Computed values

DD-r2SCANH run on BeMgZn2S4 [P-42m, no. 111], -0.5% biaxial strain parallel to (100) finished: calculated min. direct gap = 4.872 eV
GAM run on SnGeSi4 [I-4m2], +2.4% shear strain between [110] and [001] finished: calculated min. direct gap = 0.455 eV
PBEsol run on YAgS2 [C2, no. 5] finished: calculated min. direct gap = 2.047 eV
LDA run on CsRbAu2F8 [Imm2, no. 44] finished: calculated min. direct gap = 2.536 eV
r2SCANh run on AgBr3 [R-3m, no. 166] finished: calculated min. direct gap = 1.216 eV
HSE06 run on Sr3AlO4F [I4/mcm, no. 140] finished: calculated min. direct gap = 6.305 eV
HSE12s run on Ca2PtSe [R-3m, no. 166] finished: calculated min. direct gap = 1.429 eV
PBEsol run on Ca5B3O9F [Cm], at 2 GPa finished: calculated min. direct gap = 4.390 eV